With r2SCAN+rVV10, we obtain for C22H16CuN10O6 [No. 2] an electrons per atom (filled shells, Cu 3d) of 9.3, a band centre from the valence band top (filled shells, Cu 3d) of -2.36 eV, an electrons per atom (filled shells, C 2p) of 2.7, a band centre from the valence band top (filled shells, C 2p) of -5.35 eV, an electrons per atom (filled shells, O 2p) of 4.5 and a band centre from the valence band top (filled shells, O 2p) of -3.18 eV.

Calculations on BaTeO4 [I41/a] with r²SCAN yield an electrons per atom (filled shells, O 2p) of 5.1 and a band centre from the valence band top (filled shells, O 2p) of -1.40 eV.

Calculations on Au2 Mn1 Pd3 [No. 65] with r²SCAN yield an electrons per atom (filled shells, Mn 3d) of 5.4, a band centre from the Fermi level (filled shells, Mn 3d) of -3.07 eV, an electrons per atom (filled shells, Pd 4d) of 9.4, a band centre from the Fermi level (filled shells, Pd 4d) of -2.40 eV, an electrons per atom (filled shells, Au 5d) of 9.7 and a band centre from the Fermi level (filled shells, Au 5d) of -4.12 eV.

Calculations on Au1 Ba3 In2 Sr3 [No. 189] with r²SCAN yield an electrons per atom (filled shells, In 5p) of 3.3 and a band centre from the Fermi level (filled shells, In 5p) of -0.79 eV.

Calculations on F6 Fe1 In1 Na1 [No. 102] with r2SCAN+U yield an electrons per atom (filled shells, F 2p) of 5.7 and a band centre from the valence band top (filled shells, F 2p) of -4.98 eV.

Calculations on Ba1 Ga1 Ni1 Zn2 [No. 123] with r²SCAN yield an electrons per atom (filled shells, Ga 4s) of 1.6, a band centre from the Fermi level (filled shells, Ga 4s) of -6.23 eV, an electrons per atom (filled shells, Ga 4p) of 2.9 and a band centre from the Fermi level (filled shells, Ga 4p) of -2.49 eV.

Calculations on Fe1 O5 Sc1 Sr2 [No. 36] with r2SCAN+U yield an electrons per atom (filled shells, Fe 3d) of 5.7, a band centre from the valence band top (filled shells, Fe 3d) of -5.05 eV, an electrons per atom (filled shells, Sc 3d) of 1.2, a band centre from the valence band top (filled shells, Sc 3d) of -2.02 eV, an electrons per atom (filled shells, O 2p) of 5.2 and a band centre from the valence band top (filled shells, O 2p) of -1.74 eV.

Calculations on Ni2 Np1 O8 Pd1 [No. 65] with r2SCAN+U yield an electrons per atom (filled shells, Ni 3d) of 8.1, a band centre from the Fermi level (filled shells, Ni 3d) of -3.20 eV, an electrons per atom (filled shells, Pd 4d) of 7.7, a band centre from the Fermi level (filled shells, Pd 4d) of -4.56 eV, an electrons per atom (filled shells, Np 6d) of 1.6 and a band centre from the Fermi level (filled shells, Np 6d) of -4.22 eV.